Simulation summary

crystal; system; functional; remark; stable charge with the Fermi level at the VBM of amorphous InGaZnO4 [e]
V_O complex with 2 N replacing 2 neighboring O, near the a-Al2O3/a-InGaZnO4 interface; 2.4 Å into the amorphous InGaZnO4 from interface 1; HSE06; "one site in one model; shallow levels aren't counted; involves a charge at which two N have bonded as N2 or its anion; a nearby site is lower; a lower state of another sort isn't counted; the defect moves or rebonds away from this site; includes a wider rearrangement of the stack"; 6
an O vacancy with added N near the interface of amorphous SiO2 on amorphous InGaZnO4 (model 2); 1.2 Å into the amorphous InGaZnO4 from interface 1; r²SCAN; "one site in one model; shallow levels aren't counted; the defect moves or rebonds away from this site; includes a wider rearrangement of the stack; a more oxidized form may be more stable; its depth differs with its charge"; 5